First-principles data

Compound & Symmetry & System & Theory & Result \\
\hline
MoCr4Ir & F-43m & neutral Mo vacancy, 24-atom cell & DFT-r2SCAN & density of states within about 0.4 eV of the Fermi level 0.977 states/eV per atom \\
ZrNi8Zn3 & P3m1 & neutral Zn vacancy (next to 12 Ni and 4 Zn), 36-atom cell & r2SCAN+rVV10 & density of states within about 0.4 eV of the Fermi level 1.015 states/eV per atom \\
Nb6WRh & I4/mmm & (100) surface, 4.6 Å film & HSE12 & theoretical band gap 0.0 eV \\
AuCaIn$_{2}$ & Cmcm & Na substituting for Ca, 1 of 8 replaced & DFT-r2SCAN & density of states within about 0.4 eV of the Fermi level 0.311 states/eV per atom \\